Computed values

Q: What does rev-vdW-DF2 give for CaAg₃Ga₂ [Cmmm, orthorhombic] (biaxial ε∥ = -2%, (001) plane)?
A: The average DOS within approximately ±0.2 eV of the Fermi level is 0.332 states/eV per atom and the average in-plane normal stress (+ tensile, − compressive) is -2.936 GPa.